First-principles data

compound & space group & system & theory & remark & result & experimental value \\
\hline
ordered Cd$_{0.8}$Zn$_{0.2}$Se$_{0.2}$Te$_{0.8}$ & I-4m2, No. 119 & (100)-oriented surface, 4.5 Å film & r²SCAN & - & theoretical smallest direct gap 2.157 eV & - \\
barium chromate & I4$_{1}$/amd, No. 141 & - & HSE12 & - & theoretical smallest direct gap 4.493 eV & BaCrO4 (Pnma): band gap 2.6 eV \\
BiGaSe$_{3}$ & P2$_{1}$/m, No. 11 & (010)-oriented surface, 7.8 Å film & HSE & doubtful: the cells may differ in a second way, such as a distortion that only some of them made, so their differences needn't come from the stated change & theoretical smallest direct gap 2.230 eV & - \\
chalcopyrite ZnSiSb$_{2}$ & - & - & HSE & - & theoretical smallest direct gap 1.316 eV; hole mass (harmonic mean over directions) 0.150 m_e & - \\
Zn$_{6}$S$_{5}$Se & C2, No. 5 & - & LDA & - & theoretical smallest direct gap 1.599 eV & - \\
TiSnS$_{4}$ & P2$_{1}$/c, No. 14 & (010)-oriented surface, 9.2 Å film & HISS & - & theoretical smallest direct gap 1.638 eV & - \\
CuPS & Pnma, No. 62 & (010)-oriented surface, 7.1 Å film & r2SCAN+rVV10 & doubtful: the gap is so narrow that the bands may be crossed or inverted & theoretical smallest direct gap 0.075 eV & - \\
Mg$_{2}$SeI$_{2}$ & P-3m1, No. 164 & - & HISS+SOC & - & theoretical smallest direct gap 4.010 eV & - \\
CaCdI$_{4}$ & C2/m, No. 12 & - & HSEsol & - & theoretical smallest direct gap 3.281 eV & - \\
cotunnite hafnium oxide & Pnma, No. 62 & (010)-oriented surface, 6.6 Å film & GGA-PBEsol & - & theoretical smallest direct gap 4.832 eV & bulk HfO2 (phase not stated): smallest direct gap 5.9 eV \\
YGaI$_{4}$ & C2/m, No. 12 & sheet, 2 layers & HISS & - & theoretical smallest direct gap 2.279 eV; hole mass (harmonic mean over directions) 0.528 m_e & - \\
PtSnSe & - & (100) film, about 9 Å thick, with Ge for the outermost Sn & HISS & - & theoretical smallest direct gap 0.645 eV & - \\